Simulation summary

| crystal | space group | case | functional | remark | result |
|---|---|---|---|---|---|
| wurtzite AlN with substitutional Hf (8.33% of cations) and substitutional C (8.33% of anions) | - | stress-free, one quasi-random Al44Hf4C4N44 cell | r²SCAN+rVV10 | - | stiffened longitudinal acoustic velocity along c 9.62 km s⁻¹ |
| a-InGaO (In:Ga = 3:1) | - | In atom (bonded to 5 O; 3.77 Å from the defect) at an O vacancy holding two H (charge +2; as one H on metal and a hydroxyl; the missing O was bonded to 1 In and 2 Ga; nearest metals In at 1.8 Å, Ga at 1.8 Å, Ga at 2.7 Å, Ga at 2.9 Å and Ga at 3.5 Å) | HSE06 on r²SCAN geometries | such values missed their lab check, which had only other elements; a learned potential made the glass | ¹¹⁵In NMR quadrupolar coupling parameter C_Q 256 MHz |
| orthorhombic Al2Ti | Cmmm | random distribution of aluminum vacancies, 6.2 per 100 lattice sites, or 9% of the Al sites | PBEsol | - | smallest nearest-neighbour separation between titanium atoms 2.80 angstrom; minimum interatomic distance r_min for Ti-Al pairs 2.66 angstrom; smallest nearest-neighbour separation between aluminum atoms 2.67 angstrom |
| gaseous AsOF3 | - | name: trifluorooxoarsenic | ωB97M-V//ωB97X-D3(BJ) | - | proportion of F 2p character in the extra electron's orbital in the optimised anion structure 31 %; proportion of As 4s character in the extra electron's orbital in the optimised anion structure 26 %; proportion of O 2p character in the extra electron's orbital in the optimised anion structure 20 %; proportion of As 4p character in the extra electron's orbital in the optimised anion structure 17 %; fraction of the excess-electron orbital not spanned by the occupied free-atom shells at the anion equilibrium geometry 5 %; root-mean-square (RMS) radius of the orbital occupied by the extra electron in the geometry-optimized anion 1.7 angstrom |
| Au_Pt defect in a free-standing 1T-PtSe2 monolayer | - | - | rev-vdW-DF2 | a lower bound, as the guest's own compounds aren't counted; not checked against measurements | formation energy of the neutral defect under Pt-rich conditions, with μ_Au referenced to fcc Au 1.74 eV; formation energy of the neutral defect under Se-rich conditions, with μ_Au referenced to fcc Au 0.86 eV |
| Si(001)-2×1 surface without adsorbates | - | band of the antisymmetric Ge-H stretch of GeH3 bonded to Ge (2 modes per cell) at the reacting site after the step GeH4(g) → GeH3* + H* (at neighbouring atoms of two dimers in one row (bare Ge and bare Ge)), 2.4 nm² cell | r²SCAN+rVV10 | the product may have lower forms | average interatomic distance in the bonds that stretch 1.527 angstrom; Cartesian interatomic force constant along the bond 16.0 eV/Å² |
| Al(CH3CH(CH3)O)Cl adsorbate on the Al3Ti(110) slab with a terminating Al layer | - | - | RPBE//rev-vdW-DF2 | the same calculation in rev-vdW-DF2 missed its lab check | ΔE_f (vs. Al(s), CH4(g), H2O(g), HCl(g), H2(g)) -0.18 eV |
| amorphous SiO2 dried to 1.4 free OH per nm², with strained Si atoms exposed | - | reaction HfCp(NMe2)3 → Hf(C5H5)(NMe2)2* + NMe2* (opening one of the surface's Si-O bonds; HfCp(NMe2)3 = (cyclopentadienyl)tris(dimethylamido)hafnium), 1.45 nm² cell | r²SCAN+rVV10 | an unconfirmed saddle; one patch of a glass that a learned potential made; the slab has a lower form | d_TS(Hf–O) of the bond formed in the reaction 2.36 angstrom; d_TS(N–Si) of the bond formed in the reaction 1.80 angstrom; d_TS(Hf–N) of the bond cleaved in the reaction 2.44 angstrom; d_TS(O–Si) of the bond cleaved in the reaction 2.16 angstrom; lower bound for the imaginary normal-mode frequency of the first-order saddle point 87 cm^-1 |
| aqueous oxidation of the Si-C bond of Si(OH)3-CH3 (a cluster model of a low-k organosilicate) by H2O2 with F⁻ | - | 3 further explicit waters, etchant at 1 mol/L, its parts already together, multistep oxidation | ωB97M-V/SMD//B3LYP-D4 | this method missed its lab check; probably too high, as this functional overestimates saddles with a long O-O bond | electronic energy of the second transition state relative to the separated reactants (C-O forms, Si-C breaks, O-O breaks and H transfer) 116.9 kJ/mol |
| gas-phase reaction SiCl(CH3)3 + Si(NH2)3 → Si(CH3)3 + SiCl(NH2)3 | - | second reactant: a molecular model of a K centre, which is a threefold Si with an unpaired electron; surface modeled: silicon nitride | ωB97M-V//ωB97X-D3(BJ) | - | Eckart transmission coefficient for the highest-energy transition state at 100 °C 1; Eckart transmission coefficient for the highest-energy transition state at 200 °C 1; Eckart transmission coefficient for the highest-energy transition state at 300 °C 1; Eckart transmission coefficient for the highest-energy transition state at 400 °C 1 |
| reaction SiClBrI(g) → SiClI(g) + Br(g) | - | - | PBE0-D3(BJ)//ωB97X-D3(BJ) | not checked against measurements | bond cleavage energy at 0 K 2.40 eV |
| the aqueous cleavage of the Si-O bond of Si(CH3)(OH)2-OSiH3 (a cluster model of a low-k organosilicate) by water (helped by NH4⁺) | - | 3 further explicit waters, etchant at 1 mol/L, an alternative to the lowest path found, associative path | LC-ωPBE-D3(BJ)/SMD//B3LYP-D4 | this method missed its lab check | largest free energy barrier at 25 °C measured from the reactants or any preceding minimum 122.3 kJ/mol |